Computed values

ScHfZnCd in P4mm | rev-vdW-DF2 | average DOS within approximately ±0.2 eV of the Fermi level 0.838 states/eV per atom | average band velocity magnitude at E_F 2.439 10⁵ m/s